Calculated properties

Within HSE06 on r2SCAN geometries, MgZnO2 (Pmc21) with Mo on 12.5% of the Mg sites (2.6×10²¹ cm⁻³) (ordered alloy, periodic array of neutral dopants, at the undoped r2SCAN lattice, site symmetry 1, no spin-orbit coupling) (remark: not checked against measurements; the host is distorted throughout the cell; another form is close in energy, and other methods may prefer it) is found to have a calculated ε̄_d(maj) − E$_{V}$ of the in-gap Mo d level, majority spin of 2.15 eV, a calculated lower edge of the majority-spin in-gap Mo d band relative to the VBM of 1.81 eV, a calculated top of the majority-spin Mo d level in the gap above the valence band edge of 2.71 eV, a percent occupancy of the majority-spin Mo d level in the forbidden gap of 100 % and a Mo character of the majority spin in-gap Mo d level of 65 %.